Simulation summary

compound	space group	system	expt.	method	remark	result
Ga2PN	#115	under 4 GPa	-	DFT (PBE)	-	lowest zone-centre optic mode frequency (negative when imaginary) 125.6 cm^-1
intermetallic EuSn3	#221	-	-	DFT (r2SCAN)	not the ground state	calculated band gap 0.00 eV
SnPbZrNbO6	#44	-	-	optB88-vdW	-	electronic density of states near the Fermi level (within about 0.2 eV) 0.252 states/eV per atom
PbWS2Se2	#10	-	-	rev-vdW-DF2	-	density 7.372 g/cc; average distance from each atom to its closest neighbor 2.525 Å; length of lattice vector a 5.657 Å; lattice parameter b 3.393 Å; c lattice constant 7.259 Å; conventional unit cell angle β 97.60 degrees
BiAl3O6 (bismuth aluminum oxide)	#6	-	-	mBJ	-	average electron effective mass 0.87 m_e
Ta4InTe4Se4	F-43m	-	-	MACE-MPA-0 (machine-learned potential)	-	aggregate compressional wave velocity VP 3.095 km s⁻¹; transverse acoustic velocity vT in polycrystalline form 1.461 km s⁻¹; elastic-constant Debye temperature TD 163.6 K
intermetallic CoAu4	#2	-	-	PET-OMat-S (machine-learned potential)	-	formation energy from the elements 0.14 eV atom⁻¹
Al4GaP7N12	#156	-	-	DFT (r2SCAN)	-	cell volume per atom 11.0 Å^3/atom
In5AlN6 (indium aluminum nitride)	#8	uniaxial [100] strain of +2.25%, laterally clamped	-	GFN1-xTB (tight binding)	-	elastic strain energy 3.231 meV per atom; axial stress under uniaxial loading (tensile positive) 2.748 GPa
TaMoS3Te	#156	-	-	PET-OMAD-S (machine-learned potential)	doubtful: it includes the strain energy of another functional's geometry	formation energy from the elements -0.86 eV atom⁻¹
ScSn3N4 (scandium tin nitride)	#221	-	-	DFT (PBE)	-	calculated band gap 0.00 eV
LaYSc2In2N6	#5	under 2 GPa	-	DFT (PBE)	-	calculated band gap 1.21 eV
A-type Y2O3	-	-	Y2O3 (Ia-3): band gap = 5.5 eV	HSEsol	-	calculated minimum direct energy gap 6.080 eV
ReMoO6 (rhenium molybdenum oxide)	#25	-3% strain applied along the [010] axis	-	DFT (PBE)	-	electronic density of states near the Fermi level (within about 0.2 eV) 0.153 states/eV per atom
ZrSn2S3Se3	P3m1	-	-	rev-vdW-DF2	-	cell volume per atom 24.2 Å^3/atom
LuGa3O6 (lutetium gallium oxide)	#8	-	-	DFT (PBEsol)	doubtful: it relaxed to a cell whose proportions differ from the given one's by over 8%	bulk modulus 139 GPa
NaBiO2 (sodium bismuth oxide)	#15	-	-	PBE+D4	-	calculated minimum direct energy gap 0.867 eV
PbCdS2 (lead cadmium sulfide)	#156	under 4.5 GPa	-	DFT (PBE)	-	relative volume change -9.265 %
antifluorite Na2Se	Fm-3m	+1% biaxial strain in the (110) plane	-	DFT (PBEsol)	-	average electron effective mass 0.23 m_e
In4SbP3	#215	(001) plane strained biaxially by +4.5%	-	DFT (PBEsol)	-	elastic strain energy 24.57 meV per atom; mean in-plane stress σ∥ (positive = tensile) 3.065 GPa
GaN (gallium nitride)	-	-	band gap = 3.39 eV (wurtzite, 298 K)	hybrid DFT (HSE06)	-	calculated band gap 3.24 eV
NaRb3H4 (sodium rubidium hydride)	#42	-	-	PET-MAD-S 1.6 (machine-learned potential)	-	maximum zone-centre vibrational frequency of the computational cell 779.5 cm^-1; ΔE relative to the Pmmm configuration -9.169 meV per atom
BiSbS3	#5	(001) plane strained biaxially by +3%	-	CHGNet 0.3.0 (machine-learned potential)	-	elastic strain energy 2.248 meV per atom; mean in-plane stress σ∥ (positive = tensile) 0.318 GPa
InGaScAlSe6	#146	-	-	SevenNet-0 (machine-learned potential)	-	lowest zone-centre optic mode frequency (negative when imaginary) 30.43 cm^-1
TaNb2VO10 (tantalum niobium vanadium oxide)	#6	-0.5% strain applied along the [100] axis	-	CHGNet 0.3.0 (machine-learned potential)	-	elastic strain energy 0.113 meV per atom; axial stress under uniaxial loading (tensile positive) -0.520 GPa
Zn2Sc3AlO8 (zinc scandium aluminum oxide)	#166	using the Zn2Ga3AlO8 cell parameters	-	DFT (PBEsol)	-	average distance from each atom to its closest neighbor 1.928 Å; average distance from the Sc site to its 6 nearest neighbors 2.033 Å
NaLaMo2O8 (sodium lanthanum molybdenum oxide)	#82	under 4 GPa	-	PET-OMAD-S (machine-learned potential)	-	cell volume per atom 13.1 Å^3/atom
YScAlN3	Imm2	+3.6% biaxial strain in the (001) plane, other dimensions held	-	DFT (PBEsol)	doubtful	average electron effective mass 0.32 m_e
Ga6P3As2Sb	#8	(010) plane strained biaxially by -1%	-	DFT (PBE)	-	calculated minimum direct energy gap 0.484 eV
Ag2SeTe	#166	-	-	PBE+D3	-	formation energy from the elements -0.04 eV atom⁻¹
Na2NiCl4 (sodium nickel chloride)	#141	(001) plane strained biaxially by +3%	-	DFT (PBEsol)	-	total magnetic moment per atom 0.29 μB/atom
Na4CuPdF8 (sodium copper palladium fluoride)	#2	(100) plane strained biaxially by +1.6%	-	vdW-DF-cx	-	total magnetic moment per atom 0.07 μB/atom